Crystal & Symmetry & System & Theory & Remark & Result \\
\hline
4H-SiC & P63mc & P on Si's site next to interstitial C, 4H polytype, charge +1, Cs symmetry, local vibrational mode: the highest of 4, mainly a stretch of C-C & r2SCAN meta-GGA & the ground state's spin is unsure & share of the mode's kinetic energy (on a C 1.36 Å from the defect's C) 0.53; share of the mode's kinetic energy (on the defect's C) 0.46; angle of the motion from the c axis (for the defect's C) 51 degrees \\
Si$_3$H$_8$(ads) on (Ni,Si)-terminated NiSi(111) (Si precoverage = 2.6 atoms/nm²) & - & A = 1.16 nm² & RPBE//rev-vdW-DF2 & the same calculation in rev-vdW-DF2 missed its lab check on clean surfaces & adsorption energy (negative if bound) 0.28 eV \\
MgF$_2$ (110) surface & - & top Mg atom (originally bonded to 5 F) carrying 1 Br (the surface has 1 F fewer), cell area 1.58 nm² & r2SCAN+rVV10 & a state may be metastable & Bader charge of the Mg atom 1.78 e; outward displacement of the Mg atom 0.04 Å; length of the Mg atom's shortest bond to the surface 1.91 Å; number of the Mg atom's remaining bonds to the surface 4 \\
single Ir adatom on α-cristobalite SiO2(101) with 4.9 single silanols per nm² & - & no reaction with the surface & r2SCAN+rVV10 & this method missed its lab check; may include a change of the surface itself; rests on an intact structure that is metastable against reacting with the surface & binding energy against the free atom (positive if bound) 1.31 eV \\
Cl at the Σ5 (310)[001] symmetric tilt grain boundary in fcc Cu & - & substituting for Cu, 4.95 solute atoms per nm² & r2SCAN meta-GGA & the solute changed the boundary's structure & shortest Cl-Cu distance 2.35 Å; Bader charge of the Cl solute -0.61 e; expansion normal to the boundary, relative to the clean one 0.51 Å \\
gas-phase dissociative electron attachment e⁻ + Hmmp → CH3OCH2C(CH3)2 + OH⁻ & - & parent molecule: 1-methoxy-2-methyl-2-propanol & B2GP-PLYP-D3(BJ)//ωB97X-D3(BJ) & not checked against measurements & thermochemical threshold energy at 0 K 2.30 eV \\
amorphous In-Ga-Zn-O (In:Ga:Zn = 3:1:2) & - & O atom (neighbours In at 2.05 Å (which has 4 O), In at 2.13 Å (6 O), In at 2.16 Å (5 O); 2.76 Å from the defect) at an O vacancy (charge +1; the missing O was bonded to 2 In and 1 Ga; nearest metals In at 1.9 Å, In at 2.1 Å, Ga at 2.3 Å, In at 3.3 Å and In at 3.7 Å) & HSE06 on r2SCAN geometries & not checked against measurements; a learned potential made the glass; it may ionize in a larger cell; this form is never the stable one in HSE06 & isotropic ¹⁷O hyperfine coupling -48.0 MHz; principal ¹⁷O hyperfine value (smallest in size) -36.9 MHz; principal ¹⁷O hyperfine value (middle in size) -37.4 MHz; principal ¹⁷O hyperfine value (largest in size) -69.5 MHz \\
Sn substituting for Ru at the Σ5 (310)[001] symmetric tilt grain boundary in RuAl with the CsCl structure & - & 1 solute atom per 0.84 nm² & r2SCAN meta-GGA & not checked against measurements & Rice-Wang change in the work of separation per solute atom (negative if embrittling) (solute at its most stable site on either fracture surface) -2.59 eV; change in the work of separation per area (solute at its most stable site on either fracture surface) -0.49 J/m²; free-surface segregation energy from a substitutional site in bulk RuAl (negative if bound) (solute at its most stable site on either fracture surface) -3.56 eV \\